Calculated properties

BiSbSe$_3$, 2D form | r2SCAN | theoretical bandgap energy 0.9 eV
AlBNAs (space group #160), pressurized to 2 GPa | PBEsol | V/N 12 Å³/atom
bismuth oxyselenide (space group #166) | PBE+D3(BJ) | theoretical bandgap energy 1.1 eV
TiGeSiO$_6$ (space group #3) | MACE-MPA-0 (machine-learned potential) | V/N 17 Å³/atom
HfNbCN (space group #11) | PBEsol | V/N 11 Å³/atom
Pb2HfTiO6 (space group Amm2) | PBEsol (remark: without LO-TO splitting) | highest phonon wavenumber at q = 0 (without LO–TO splitting) 728 1/cm
CuP2SbSe6 (space group P-31c), +1.6% biaxial strain in the (11-20) plane, other dimensions held | PBE+D3(BJ) | strain energy E$_s$ -2.362 meV atom⁻¹ | mean in-plane stress (negative in compression) 0.287 GPa
rubidium sulfide (space group #225), lattice fixed to that of K$_2$S | PET-OMat-S (machine-learned potential) | B$_0$ 30 GPa
Cd2SSe (space group Cm) | PBEsol | V/N 26 Å³/atom
L10 NiCu, (001) in-plane biaxial strain of -2.4%, no out-of-plane cell relaxation | LDA (remark: doubtful) | density of electronic states g(E) within roughly 0.2 eV on either side of the Fermi level 0.985 states/eV per atom
Ta$_3$FeS$_6$ (space group #182), -1.5% axial strain in the [0001] direction | HSE06 | theoretical bandgap energy 0.0 eV [observed: unstrained Ta3FeS6 (P6322): band gap 0 eV (metallic, no gap)]
HfSn$_3$Se$_8$ (space group #65), pressurized to 0.5 GPa | PBEsol | a-axis lattice constant 10.32 Å | lattice parameter b 11.20 Å | unit-cell parameter c 5.189 Å | density 6.457 g/cm3 | mean nearest-neighbor separation 2.781 Å | shortest bond length from Se to its first coordination sphere 2.611 Å
ordered MoS$_{1.5}$Se$_{0.5}$ (space group #156), applied [11$\bar{2}$0]–[0001] shear of +1.2% | PBE+D3(BJ) | theoretical E$_g$ (direct) 1.306 eV
Ti$_2$W$_3$CN$_4$ (space group #156), (0001) biaxial strain, ε = -1.5% | PBEsol | V/N 10 Å³/atom
TaNb3V2C3 (space group Cm) | PBEsol | V/N 13 Å³/atom
B2 NiAl (space group Pm-3m) | PBEsol | density of electronic states g(E) within roughly 0.2 eV on either side of the Fermi level 0.411 states/eV per atom | mean carrier speed at the Fermi energy 7.405 10⁵ m/s
TlO4Cl (space group F-43m) | r2SCAN | electron effective mass m* 0.78 mₑ
ZrZn$_3$ (space group #221), lattice fixed to that of TiZn$_3$ | SevenNet-0 (machine-learned potential) | modulus of rigidity (Hill average) 41.84 GPa | Young's modulus (Voigt–Reuss–Hill average) 113.9 GPa | elastic modulus C$_{11}$ 174.7 GPa | elastic modulus C$_{12}$ 117.8 GPa | elastic modulus C$_{44}$ 54.22 GPa | Poisson's ratio (Hill) 0.361
BaCdF$_4$ (space group #166) | SevenNet-0 (machine-learned potential) | elastic modulus C$_{11}$ 77.54 GPa | elastic modulus C$_{12}$ 73.16 GPa | elastic modulus C$_{13}$ 56.96 GPa | elastic modulus C$_{33}$ 105.8 GPa | elastic modulus C$_{44}$ 29.54 GPa
MgCd$_3$Zn$_3$Se$_7$ (space group #160) | LAK | electron effective mass m* 0.15 mₑ
TiSiC$_2$ (space group #156) | PBEsol | formation energy per atom -0.1 eV atom⁻¹
nickeline (nickel arsenide) (space group #194) | PBEsol | lowest zone-center optical phonon frequency (negative if imaginary) 114.0 1/cm
ZrVS$_4$ (space group #187), (0001) biaxial strain, ε = +0.5% | r2SCAN | density of electronic states g(E) within roughly 0.2 eV on either side of the Fermi level 0.171 states/eV per atom | spin polarization P close to the Fermi level 33.77 % | maximum local spin moment 1.064 μB
Ga$_4$PNSb$_2$ (space group #82) | PBEsol+D3(BJ) | electron effective mass m* 0.06 mₑ
ScNbO4 (space group P-4m2) | AM05 | formation energy per atom -2.9 eV atom⁻¹
W$_3$VS$_8$ (space group #25), +1.6% [100] uniaxial strain, lateral dimensions fixed | GFN1-xTB (tight binding) | density of electronic states g(E) within roughly 0.4 eV on either side of the Fermi level 0.402 states/eV per atom | strain energy E$_s$ 2.335 meV atom⁻¹ | stress along the uniaxial loading direction (positive for tension) 2.615 GPa
Mo3WS5Se3 (space group P3m1), +1.6% biaxial strain in the (0001) plane | PBE+D3(BJ) | relative change in the (0001) interplanar spacing -0.565 %
ordered AlSe$_{0.5}$S$_{0.5}$ (space group #156) | PBE+D3(BJ) | modulus of rigidity (Hill average) 19.78 GPa | Young's modulus (Voigt–Reuss–Hill average) 49.32 GPa | elastic modulus C$_{11}$ 101.6 GPa | elastic modulus C$_{12}$ 27.56 GPa | elastic modulus C$_{13}$ 10.05 GPa
K$_2$RbSbCl$_6$ (space group #225) | LAK | formation energy per atom -1.7 eV atom⁻¹
ordered ScAl$_{0.5}$Ga$_{0.5}$O$_3$ (space group #146) | PBE | V/N 11 Å³/atom
TaNbN (space group #129), (110) biaxial strain, ε = -1% | PBE | density of electronic states g(E) within roughly 0.2 eV on either side of the Fermi level 0.504 states/eV per atom
GeSi2N4 (space group P21/m), -0.5% biaxial strain in the (100) plane | PBE0@PBE | theoretical bandgap energy 5.8 eV